monoclinic HfO2 in P21/c, Ag on Hf's site, charge -2, spin 1/2, about C1 symmetry, nucleus: O with 3 Hf at 2.08 to 2.20 Å and 1 Ag at 2.13 Å, 2.13 Å from the atom with the most spin by HSE06 hybrid DFT -> net p spin on the atom (in its PAW sphere) 0.063 electrons
theta-aluminum(III) oxide in C2/m, V_Al–H_i complex, charge +1, spin 3/2, on the Al site with 4 O at a mean 1.77 Å, about Cs symmetry, nucleus: O with 3 Al at 1.80 to 1.94 Å, 3.0 Å from the atom with the most spin, mean of 2 alike by HSE06 hybrid DFT -> net p spin on the atom (in its PAW sphere) 0.411 electrons
wurtzite AlN in P63mc, Os on Al's site, charge 0, spin 1/2, about Cs symmetry, nucleus: N with 3 Al at 1.85 to 1.88 Å and 1 Os at 2.04 Å, 2.04 Å from the atom with the most spin, mean of 2 alike by HSE06 hybrid DFT -> net p spin on the atom (in its PAW sphere) 0.036 electrons
wurtzite gallium mononitride in P63mc, Mn_Ga–V_N complex, charge 0, spin 5/2, about Cs symmetry, nucleus: N with 4 Ga at 1.94 to 1.97 Å, 3.16 Å from the atom with the most spin by HSE06 hybrid DFT -> net p spin on the atom (in its PAW sphere) 0.015 electrons
cubic yttrium sesquioxide, N_O–V_Y complex, charge -1, spin 1/2, on the Y site with 6 O at a mean 2.28 Å, about C1 symmetry, nucleus: O with 1 N at 1.38 Å and 2 Y at 2.37 to 2.44 Å, 1.38 Å from the atom with the most spin by HSE06 hybrid DFT (remark: this charge is never the stable one) -> net p spin on the atom (in its PAW sphere) 0.163 electrons
A-type lanthanum sesquioxide, F_O–Ge_La complex, charge -1, spin 1/2, on the O site with 4 La at a mean 2.39 Å, about C1 symmetry, nucleus: O with 5 La at 2.39 to 2.85 Å, 3.44 Å from the atom with the most spin by HSE06 hybrid DFT (remark: this charge is never the stable one) -> net p spin on the atom (in its PAW sphere) 0.011 electrons
hafnium(IV) silicate in I41/amd, Si_Hf–V_O complex, charge +1, spin 1/2, about Cs symmetry, nucleus: O with 1 Si at 1.63 Å and 2 Hf at 2.20 to 2.23 Å, 1.63 Å from the atom with the most spin by HSE06 hybrid DFT (remark: this charge is never the stable one) -> net p spin on the atom (in its PAW sphere) 0.064 electrons
ordered Hf0.5Zr0.5O2 in Pc, Rh_Hf defect, polar orthorhombic phase, Hf and Zr in alternate (001) planes, charge -2, spin 1/2, about C1 symmetry, nucleus: O with 1 Hf at 2.13 Å, 1 Rh at 2.13 Å and 2 Zr at 2.15 to 2.22 Å, 2.13 Å from the atom with the most spin by HSE06 hybrid DFT -> net p spin on the atom (in its PAW sphere) 0.004 electrons